Simulation summary

| formula | symmetry | case | method | defect bond length d_N-O (shortest) [angstrom] | total magnetic moment (spin contribution) [Bohr magnetons] |
|---|---|---|---|---|---|
| monoclinic HfO2 | P21/c | Sn on Hf's site next to interstitial N, charge +1, C1 symmetry | DFT-r2SCAN | 1.452 | 0 |